Crystal; Symmetry; Method; Remark; top zone-centre optical mode [cm^-1]
Nb₄Ir; I4/m; DFT (r2SCAN); without LO-TO splitting; 264
CdAgBi; P63mc; hybrid DFT (HSE06); without LO-TO splitting; 111